DFT results

Formula & Symmetry & System & Method & Result \\
\hline
sapphire (Al$_{2}$O$_{3}$) & - & F$_{i}$ center, charge -1 & DFT-r2SCAN & separation between the fluorine atom and each of its 2 nearest aluminum atoms 1.79 Å; longitudinal force constant Φ$_{L}$(F–Al) for the 2 Al atoms nearest to F 7.3 eV/Å²; separation between the fluorine atom and each of its 6 nearest oxygen atoms 2.18 Å; longitudinal force constant Φ$_{L}$(F–O) for the 6 O atoms nearest to F 9.7 eV/Å² \\
zinc blende AlP & - & F$_{P}$ center, charge +2, F relaxed off the site & DFT-r2SCAN & length of each of the 2 shortest F–Al contacts, counting neighbors of F and of its unrelaxed position 1.91 Å; spring constant for stretching between fluorine and each of the 2 closest aluminum atoms adjacent to it or to its initial position 2.4 eV/Å²; F···Al contact distance for the 3rd to 4th closest of the Al atoms adjacent to F or to its site before relaxation 3.50 Å; F–Al stretching force constant for the 3rd to 4th nearest Al among the neighbors of F and of its initial site -0.4 eV/Å² \\
zinc-blende AlAs & F-43m & F on As's site, neutral, F relaxed off the site, like an interstitial beside a vacancy & DFT-HSE06 & length of each of the 2 shortest F–Al contacts, counting neighbors of F and of its unrelaxed position 1.88 Å; spring constant for stretching between fluorine and each of the 2 closest aluminum atoms adjacent to it or to its initial position 3.1 eV/Å²; F···Al contact distance for the 3rd to 4th closest of the Al atoms adjacent to F or to its site before relaxation 3.19 Å; F–Al stretching force constant for the 3rd to 4th nearest Al among the neighbors of F and of its initial site 0.2 eV/Å² \\